First-principles data

1. Bi2Se2Te [Immm], (100) surface, 10.6 Å film: rev-vdW-DF2 (remark: doubtful: it includes the strain energy of another functional's geometry) surface energy γ 0.51 J m-2
2. hexagonal Ca3Sn(10-10) surface [P63/mmc], t_film = 12.3 Å: r2SCAN+SOC surface energy γ 0.73 J m-2
3. Cs2GeCl4Br2 [I4/mmm], (101) surface, 11.9 Å film: PET-OMAD-S (machine-learned potential) surface energy γ 0.06 J m-2
4. Ag2CdSiTe4 [I-42m], (100) surface, 15.7 Å film: DFT-PBEsol surface energy γ 0.45 J m-2